Crystal & System & Method & Remark & Result \\
\hline
the aqueous cleavage of the Al-O bond of Al(OH)F(H2O)-OAl(OH)2(H2O) (a cluster model of Al2O3) by H2O2 (keeping its O-O bond) & 3 further explicit waters, etchant at 1 mol/L, a path on which the metal first binds the new group & PBE0-D3(BJ)/SMD//B3LYP-D4 & this method missed its lab check; the change with temperature is unreliable; the metal has fewer neighbors than in many solids, so may react far more easily than its film; the metal may hold too few waters; ωB97M-V's barriers on metals are below measured ones; forms with a further bridge, which can be much lower, were left out & base-10 logarithm of the per-bond Eyring rate in s⁻¹ at 80 °C and an etchant concentration of 1 mol L⁻¹ 6.0 \\
oxidation of SiH3-H at its Si-H bond by NH3-containing aqueous H2O2 & 3 additional explicit water molecules, 1 M preassociated etchant, stepwise oxidation & LC-ωPBE-D3(BJ)/SMD//B3LYP-D4 & this method missed its lab check; the change with temperature is unreliable & log10 of the Eyring rate constant per bond (s⁻¹) at 80 °C and 1 M preassociated etchant -7.7 \\
the aqueous cleavage of the Si-Cl bond of Si(SiH3)3-Cl (a cluster model of silicon after a halogen's etch) by acid hydrolysis with H3O⁺ & 4 further explicit waters, etchant at 1 mol/L, associative path & ωB97M-V/C-PCM//B3LYP-D4 & this method missed its lab check; the change with temperature is unreliable; probably too high, as the hydronium must stay beside the bond & base-10 logarithm of the per-bond Eyring rate in s⁻¹ at 80 °C and an etchant concentration of 1 mol L⁻¹ 1.0; base-10 logarithm of the per-bond Eyring rate in s⁻¹ at 160 °C and an etchant concentration of 1 mol L⁻¹ 1.3 \\
Si–N bond cleavage in the silicon oxynitride cluster model Si(OSiH3)(NH2)2-NHSiH3 by H3PO4 together with H3O⁺ in aqueous solution & reactants plus 3 explicit H2O, preformed etchant complex conc. 1 M, associative mechanism & r²SCAN-D4/SMD//B3LYP-D4 & this method missed its lab check; the change with temperature is unreliable; probably overstates the barrier, as another protonated group would leave first; ωB97M-V's Si-N barriers are far below those from measured etch rates & log10 of the Eyring rate constant per bond (s⁻¹) at 80 °C and 1 M preassociated etchant 7.2; log10 of the Eyring rate constant per bond (s⁻¹) at 160 °C and 1 M preassociated etchant 8.2 \\
breaking of the silicon-silicon bond in Si(SiH3)(OH)2-SiH3 (a molecular model of silicon) by the OH⁻ ion in water & associative attack at 1 molar etchant, with 2 more water molecules included explicitly & LC-ωPBE-D3(BJ)/SMD//B3LYP-D4 & this method missed its lab check; the change with temperature is unreliable & base-10 logarithm of the per-bond Eyring rate in s⁻¹ at 80 °C and an etchant concentration of 1 mol L⁻¹ 5.9 \\
the aqueous cleavage of the Al-N bond of Al(OH)2(H2O)-NHAl(OH)2(H2O) (a cluster model of AlN) by HF2⁻ with NH4⁺ & 3 further explicit waters, etchant at 1 mol/L, its parts already together, a path on which the metal first binds the new group & r²SCAN-D4/SMD//B3LYP-D4 & this method missed its lab check; the change with temperature is unreliable; the metal has fewer neighbors than in many solids, so may react far more easily than its film; the metal may hold too few waters; ωB97M-V's barriers on metals are below measured ones; forms with a further bridge, which can be much lower, were left out & log10 of the Eyring rate constant per bond (s⁻¹) at 80 °C and 1 M preassociated etchant 6.5 \\
water-induced Si–O bond scission in aqueous Si(OH)2F-OSi(OH)3 (a molecular model of SiO2) & 6 additional explicit water molecules, pure water, associative mechanism & ωB97M-V/C-PCM//B3LYP-D4 & this method missed its lab check; the change with temperature is unreliable & decadic logarithm of the Eyring–Polanyi rate per bond in s⁻¹ at 80 °C in neat water 4.2; decadic logarithm of the Eyring–Polanyi rate per bond in s⁻¹ at 160 °C in neat water 3.6 \\
H2O2/F⁻ oxidation of the Si-Si bond in the silicon cluster model SiH2(OH)-SiH3, in water & 3 additional explicit water molecules, 1 M preassociated etchant, stepwise oxidation & PBE0-D3(BJ)/SMD//B3LYP-D4 & this method missed its lab check; the change with temperature is unreliable & log10 of the Eyring rate constant per bond (s⁻¹) at 80 °C and 1 M preassociated etchant 3.9 \\
the aqueous oxidation of the Si-Ge bond of Si(GeH3)(OH)2-GeH3 (a cluster model of SiGe) by H2O2 & 2 further explicit waters, etchant at 1 mol/L, multistep oxidation & PBE0-D3(BJ)/SMD//B3LYP-D4 & this method missed its lab check; the change with temperature is unreliable; a lower path may exist; ωB97M-V's barriers for Ge and SiGe are far above those from measured etch rates & base-10 logarithm of the per-bond Eyring rate in s⁻¹ at 80 °C and an etchant concentration of 1 mol L⁻¹ -3.6 \\
F⁻-induced rupture of the Si–Si bond in the model silicon cluster SiH2(OH)-SiH3 in water with NH4⁺ present & reactants plus 3 explicit H2O, preformed etchant complex conc. 1 M, associative mechanism & LC-ωPBE-D3(BJ)/SMD//B3LYP-D4 & this method missed its lab check; the change with temperature is unreliable & log10 of the Eyring rate constant per bond (s⁻¹) at 80 °C and 1 M preassociated etchant 0.2 \\
H3PO4-aided attack of water that breaks the Ge–Ge bond of the Ge cluster model Ge(OH)3-GeH3 in the aqueous phase & associative attack at 1 molar etchant, with 3 more water molecules included explicitly & PBE0-D3(BJ)/SMD//B3LYP-D4 & this method missed its lab check; the change with temperature is unreliable; ωB97M-V's barriers for Ge and SiGe are far above those from measured etch rates & base-10 logarithm of the per-bond Eyring rate in s⁻¹ at 80 °C and an etchant concentration of 1 mol L⁻¹ -11.6; base-10 logarithm of the per-bond Eyring rate in s⁻¹ at 160 °C and an etchant concentration of 1 mol L⁻¹ -9.0 \\
aqueous-phase Si–Sb bond cleavage of SiH2(OH)–SbH2 by the NH2O⁻ anion (cluster model of Si doped with Sb) & associative attack at 1 molar etchant, with 3 more water molecules included explicitly & DLPNO-CCSD(T)/CBS//B3LYP-D4 plus ωB97M-V/SMD solvation & this method missed its lab check; the change with temperature is unreliable & base-10 logarithm of the per-bond Eyring rate in s⁻¹ at 80 °C and an etchant concentration of 1 mol L⁻¹ 6.6 \\
H2O2-induced oxidation in water of the Si–Ge linkage in a Si(GeH3)(SiH3)(OH)–GeH3 cluster representing SiGe & multistep oxidation in 1 M etchant with 3 extra explicit solvent waters & PBE0-D3(BJ)/SMD//B3LYP-D4 & this method missed its lab check; the change with temperature is unreliable; ωB97M-V's barriers for Ge and SiGe are far above those from measured etch rates & base-10 logarithm of the per-bond Eyring rate in s⁻¹ at 80 °C and an etchant concentration of 1 mol L⁻¹ -1.2 \\
Si(C6H5)(OH)2-OSiH3 + F⁻ Si-O bond-cleavage step in water, on a cluster model of a low-κ film or silane monolayer & associative attack at 1 molar etchant, with 3 more water molecules included explicitly & LC-ωPBE-D3(BJ)/SMD//B3LYP-D4 & this method missed its lab check; the change with temperature is unreliable & base-10 logarithm of the per-bond Eyring rate in s⁻¹ at 80 °C and an etchant concentration of 1 mol L⁻¹ 1.1 \\
aqueous cleavage of the Ge-Ge bond of Ge(GeH3)(OH)2-GeH3 (a cluster model of germanium) by HF with HCl & reactants plus 3 explicit H2O, preformed etchant complex conc. 1 M, associative mechanism & PBE0-D3(BJ)/SMD//B3LYP-D4 & this method missed its lab check; ωB97M-V's barriers for Ge and SiGe are far above those from measured etch rates & log10 of the Eyring rate constant per bond (s⁻¹) at 25 °C and 1 M preassociated etchant -11.8 \\
the aqueous cleavage of the Si-O bond of SiF3-OSiH3 (a cluster model of SiO2) by OH⁻ & no further explicit waters, etchant at 1 mol/L, associative path & ωB97M-V/C-PCM//B3LYP-D4 & this method missed its lab check; the change with temperature is unreliable; with so few waters the barrier may be far off & base-10 logarithm of the per-bond Eyring rate in s⁻¹ at 80 °C and an etchant concentration of 1 mol L⁻¹ -1.1 \\